Simulation summary

When the reaction Hf(NEtMe)4 → C12H31HfN4* + H* (by C-H scission; Hf(NEtMe)4 = tetrakis(ethylmethylamido)hafnium) at a full inhibitor layer of acetylacetone (enol) (bound by Hacac → C5H7O2* + ½ H2; 2.7 per nm²) on W (110), bare (at a gas pressure of 10 Pa, in a 1.48 nm² simulation cell) is calculated with transition-state theory on optB88-vdW//r²SCAN+rVV10 (remark: not checked against measurements; a product has no bond to the surface, and might desorb; assumes that the H is carried off; with estimated vibrations), the log10(r_net / s⁻¹) per site at 150 °C, competing reactions neglected is -19.1, the log10(r_net / s⁻¹) per site at 250 °C, competing reactions neglected is -16.9 and the log10(r_net / s⁻¹) per site at 350 °C, competing reactions neglected is -15.3.
We ran transition-state theory on optB88-vdW//r²SCAN+rVV10 on the reaction O-[C3H9Si]* + Si2Cl6 → O-Si(SiCl3)Cl2* + [C3H9Si]Cl at a full inhibitor layer of (dimethylamino)trimethylsilane (bound by SiMe3(NMe2) + H* → SiC3H9* + C2H7N; 2.8 per nm²), less one molecule per cell, on amorphous SiO2 surface with an OH density of 4.1 nm⁻² (at a gas pressure of 10 Pa, in a 1.45 nm² simulation cell) (remark: not checked against measurements; a higher saddle may lie on the way; one patch of a glass that a learned potential made; the slab has a lower form; with estimated vibrations) and found that its log10(r_net / s⁻¹) per site at 250 °C, competing reactions neglected is -17.5, its log10(r_net / s⁻¹) per site at 400 °C, competing reactions neglected is -13.9 and its log10(r_net / s⁻¹) per site at 550 °C, competing reactions neglected is -11.6.
We ran transition-state theory on optB88-vdW//r²SCAN+rVV10 on the reaction Hf(NMe2)4 → HfC8H24N4(H)* (in which the surface's O-H bond parts, with what it took from the surface in brackets; Hf(NMe2)4 = tetrakis(dimethylamido)hafnium) at a full inhibitor layer of benzenethiol (bound by PhSH + OH* → C6H5S* + H2O; 4.2 per nm²), less one molecule per cell, on amorphous HfO2 surface with an OH density of 6.7 nm⁻² (at a gas pressure of 10 Pa, in a 1.19 nm² simulation cell) (remark: not checked against measurements; an unconfirmed saddle; one patch of a glass that a learned potential made; the product can fall back, so it assumes a further step that takes 1 s; with estimated vibrations) and found that its log10(r_net / s⁻¹) per site at 150 °C, competing reactions neglected is -0.3, its log10(r_net / s⁻¹) per site at 250 °C, competing reactions neglected is -4.2 and its log10(r_net / s⁻¹) per site at 350 °C, competing reactions neglected is -6.9.
When the reaction HfCp(NMe2)3 → Hf(C5H5)(NMe2)2* + NMe2* (HfCp(NMe2)3 = (cyclopentadienyl)tris(dimethylamido)hafnium) at a full inhibitor layer of diethyl sulfide (bound by Et2S → C2H5S* + C2H5*; 2.5 per nm²) on Ru (0001), bare (at a gas pressure of 10 Pa, in a 1.57 nm² simulation cell) is calculated with transition-state theory on optB88-vdW//r²SCAN+rVV10 (remark: not checked against measurements; from a constrained structure, not a true saddle; the inhibitors move aside, over an unknown barrier; the product can fall back, so it assumes a further step that takes 1 s; with estimated vibrations), the log10(r_net / s⁻¹) per site at 150 °C, competing reactions neglected is -32.8, the log10(r_net / s⁻¹) per site at 250 °C, competing reactions neglected is -30.5 and the log10(r_net / s⁻¹) per site at 350 °C, competing reactions neglected is -28.8.
We ran transition-state theory on r²SCAN+rVV10 on the reaction [C2H3O2]* + Ru(cymene)(chd) → [C2H3O2]Ru(cymene)* + chd (Ru(cymene)(chd) = (1,3-cyclohexadiene)(p-cymene)ruthenium) at a full inhibitor layer of acetic acid (bound by AcOH + NH2* → C2H3O2* + NH3; 4.3 per nm²) on amorphous Si3N4 with surface densities of 4.3 NH2 and 4.3 NH per nm² (at a gas pressure of 10 Pa, in a 1.16 nm² simulation cell) (remark: not checked against measurements; from a constrained structure, not a true saddle; its edge-sharing tetrahedra may be unusually reactive; one patch of a glass that a learned potential made; the slab has a lower form; the true top may be higher; with estimated vibrations) and found that its log10(r_net / s⁻¹) per site at 150 °C, competing reactions neglected is -32.1, its log10(r_net / s⁻¹) per site at 250 °C, competing reactions neglected is -26.1 and its log10(r_net / s⁻¹) per site at 350 °C, competing reactions neglected is -22.1.
When the reaction O-H* + WCl5 → O-WCl4* + HCl at a full inhibitor layer of acetylacetone (enol) (bound by Hacac + OH* → C5H7O2* + H2O; 3.6 per nm²), less one molecule per cell, on amorphous Al2O3 with 7.2 OH per nm² (1.11 nm² cell, gas at 10 Pa) is calculated with transition-state theory on optB88-vdW//r²SCAN+rVV10 (remark: not checked against measurements; a product has no bond to the surface, and might desorb; a surface atom is drawn up, over an unknown barrier; from a constrained structure, not a true saddle; one patch of a glass that a learned potential made; the slab has a lower form; the top may be a constrained point on the way into the layer; with estimated vibrations), the log10(r_net / s⁻¹) per site at 250 °C, competing reactions neglected is 3.7, the log10(r_net / s⁻¹) per site at 400 °C, competing reactions neglected is 2.8 and the log10(r_net / s⁻¹) per site at 550 °C, competing reactions neglected is 2.1.
When the reaction C3H9OSi* + H* → C3H10OSi at a full inhibitor layer of (dimethylamino)trimethylsilane (bound by SiMe3(NMe2) + H* → SiC3H9* + C2H7N; 2.5 per nm²) on amorphous Si2N2O with 1.7 NH2, 3.4 OH and 3.4 NH per nm² (1.18 nm² cell) is calculated with transition-state theory on ωB97M-V//r²SCAN+rVV10 (remark: r2SCAN+rVV10 missed its lab check on layers' densities and losses; an upper limit; from a constrained structure, not a true saddle; its edge-sharing tetrahedra may be unusually reactive; one patch of a glass that a learned potential made; the loss may only thin the layer; the slab has a lower form; with estimated vibrations), the log10(r_net / s⁻¹) per site at 150 °C, competing reactions neglected is -31.3, the log10(r_net / s⁻¹) per site at 250 °C, competing reactions neglected is -22.8, the log10(r_net / s⁻¹) per site at 350 °C, competing reactions neglected is -16.9 and the log10(r_net / s⁻¹) per site at 450 °C, competing reactions neglected is -12.7.
When the reaction RuO3(OH)* + H2 → (RuO3(OH)·H2)* (with its H-H bond parted) on hydroxylated monoclinic ZrO2(-111), with 4.5 bridging OH per nm², carrying the product of O-H* + RuO4 → O-RuO3(OH)* (at a gas pressure of 10 Pa, in a 1.33 nm² simulation cell) is calculated with transition-state theory on r²SCAN+rVV10 (remark: not checked against measurements), the log10(r_net / s⁻¹) per site at 150 °C, competing reactions neglected is 1.5, the log10(r_net / s⁻¹) per site at 250 °C, competing reactions neglected is 1.7, the log10(r_net / s⁻¹) per site at 350 °C, competing reactions neglected is 1.9 and the log10(r_net / s⁻¹) per site at 450 °C, competing reactions neglected is 2.0.
We ran transition-state theory on optB88-vdW//r²SCAN+rVV10 on the reaction Ru(tmm)(CO)3 → Ru(tmm)(CO)2* + CO* (Ru(tmm)(CO)3 = tricarbonyl(trimethylenemethane)ruthenium) at a full inhibitor layer of hexafluoroacetylacetone (enol) (bound by Hhfac → C5HO2F6* + ½ H2; 2.8 per nm²) on clean TiN(100) (at a gas pressure of 10 Pa, in a 1.78 nm² simulation cell) (remark: not checked against measurements; from a constrained structure, not a true saddle; its electronic state is in doubt; the final products' energy is unknown; with estimated vibrations) and found that its log10(r_net / s⁻¹) per site at 150 °C, competing reactions neglected is -42.1, its log10(r_net / s⁻¹) per site at 250 °C, competing reactions neglected is -34.5 and its log10(r_net / s⁻¹) per site at 350 °C, competing reactions neglected is -29.3.
When the reaction Hf(OtBu)4 → Hf(OtBu)3* + OtBu* (Hf(OtBu)4 = tetrakis(tert-butoxo)hafnium) on Mo (110), bare (at a gas pressure of 10 Pa, in a 1.54 nm² simulation cell) is calculated with transition-state theory on optB88-vdW//r²SCAN+rVV10 (remark: r2SCAN+rVV10 missed its lab check on sticking probabilities), the log10(r_net / s⁻¹) per site at 150 °C, competing reactions neglected is 4.1, the log10(r_net / s⁻¹) per site at 250 °C, competing reactions neglected is 4.0, the log10(r_net / s⁻¹) per site at 350 °C, competing reactions neglected is 4.0 and the log10(r_net / s⁻¹) per site at 450 °C, competing reactions neglected is 3.9.